Q: What does r²SCAN give for Ti2NbC3 (P-3m1, No. 164)?
A: The volumetric mass density is 5.91 g cm⁻³, the formation energy ΔEcp relative to the most competing phases is 10 meV per atom, the atomisation energy per atom is 7.33 eV per atom and the D(EF) is 0.26 per eV per atom.

Task: estimate the r²SCAN result for Ga2BP3N8 (R3).
Answer: theoretical energy gap 4.24 eV

Q: What does a thermal average over PBEsol's bands (fitted to HSE06's, with spin-orbit coupling) give for TlYSe2 (R-3m, No. 166) (carriers: electrons)?
A: The electron conductivity mass m*c from the HSE06 band structure is 1.122 m_0.

Task: estimate the r²SCAN result for the (100) surface of ZnPt3O4 (P-43n) (another cut).
Answer: γ_surf 1.16 J m⁻²

Task: estimate the r²SCAN result for Rb3Ca2VMo2O12 (C2, No. 5).
Answer: volumetric mass density 3.73 g cm⁻³, formation energy ΔEcp relative to the most competing phases 14 meV per atom and atomisation energy per atom 5.42 eV per atom

Task: estimate the r²SCAN+rVV10 result for CdAs2 (P41212, No. 92).
Answer: V/N 27.0 Å³/atom

Task: estimate the r²SCAN result for RhSbSe (P213, No. 198).
Answer: volumetric mass density 8.36 g cm⁻³, formation energy ΔEcp relative to the most competing phases -126 meV per atom and atomisation energy per atom 4.14 eV per atom
In the lab, it shows a density of 8.56 g/cm³ (pyrite type, 298 K, ordered, X-ray density).

Task: estimate the HSE06 result for K2YHf2O2N3 (R-3m, No. 166).
Answer: theoretical energy gap 3.05 eV

Task: estimate the r²SCAN+rVV10 result for LiZnGe2N4 (I-4, No. 82).
Answer: rigidity modulus 47 GPa and E-modulus 125 GPa

Task: estimate the r²SCAN result for V2RuSi (Pma2, No. 28).
Answer: volumetric mass density 7.53 g cm⁻³, formation energy ΔEcp relative to the most competing phases 21 meV per atom, atomisation energy per atom 5.69 eV per atom and D(EF) 0.59 per eV per atom

Task: estimate the Boltzmann equation in r²SCAN+rVV10 result for CuAuGaAlTe4 (I-4, No. 82) (temperature: 300).
Answer: κl,avg (300 K, phonon BTE, r2SCAN) 1.64 W/(m K), minimum over directions of the lattice thermal conductivity κl at 300 K from r2SCAN Boltzmann transport 1.26 W/(m K), κL anisotropy (max/min) at 300 K from the r²SCAN phonon BTE 1.44, mean fractional phonon linewidth at T = 300 K from r²SCAN Boltzmann transport calculations 3.46 % and relative coherence contribution to the lattice thermal conductivity at 300 K (BTE, r2SCAN) 5.73 %

Task: estimate the r²SCAN result for NaSrCaGeN3 (111) (C2/m, No. 12).
Answer: γ_surf 0.90 J m⁻²